Compound  Space group  Method  Computed Eg^dir [eV]
Pb3ZnSTe2Se  Pm  HSE06  1.252
NbLaSe₄  I4₁/a  HSE06  1.496